Calculated properties

## gas-phase abstraction Ru(CH3)Cp(CO)2 + O → Ru(CH2)Cp(CO)2 + OH
ωB97M-V on a saddle from the learned potential OrbMol-v2 results
remark: not checked against measurements; DFT didn't confirm this saddle
transition-state electronic energy relative to the separated reactants, triplet path, step 2 of 2: -12.1 kJ/mol

## gas-phase oxidative-addition pathway from MoI4 + HI to MoHI5
PBE0-D3(BJ) on a saddle from the learned potential OrbMol-v2 results
remark: not checked against measurements; DFT didn't confirm this saddle
singlet TS electronic energy with respect to the isolated reactants: 81.4 kJ/mol